- Y₂Sc₃N₅ (C2/m, no. 12), +0.75% biaxial strain in the (001) plane: MACE-MPA-0+D3(BJ) (machine-learned potential) E_strained − E_unstrained 1.919 meV atom⁻¹, mean biaxial stress (tension positive) 3.211 GPa